Q: What does PET-OMat-S (machine-learned potential) give for SSbSc4Te3 [Cm]?
A: The transverse sound velocity v_t of the polycrystalline aggregate is 2.489 km s⁻¹ and the Debye temperature from elastic wave velocities is 276.7 K.